DFT results

Compound, Space group, System, Functional, Result, experiment
CuSO4, F-43m, -, LDA, density of states N(E) averaged over approximately E_F ± 0.2 eV 0.986 states/eV per atom; spin polarisation in the vicinity of the Fermi level -98.64 %; maximum atom-resolved spin moment 0.580 Bohr magnetons, "CuSO4 (CuSO4 type, Pnma): ordered moment 0.8 μB (for Cu, neutron diffraction)"
MnFeCo3Ni3, #99, "+2.25% biaxial strain in the (001) plane, other dimensions held", PBEsol, density of states N(E) averaged over approximately E_F ± 0.2 eV 1.138 states/eV per atom; spin polarisation in the vicinity of the Fermi level -13.79 %; maximum atom-resolved spin moment 2.799 Bohr magnetons; mean in-plane stress (negative in compression) 8.529 GPa, -
TiMoN, #109, "+2.4% uniaxial strain along [100], other dimensions held", SCAN, density of states N(E) averaged over approximately E_F ± 0.2 eV 0.792 states/eV per atom, -
hcp Cu, P63/mmc, -, r2SCAN, density of states N(E) averaged over approximately E_F ± 0.2 eV 0.309 states/eV per atom; average band velocity magnitude at E_F 10.11 10⁵ m/s, -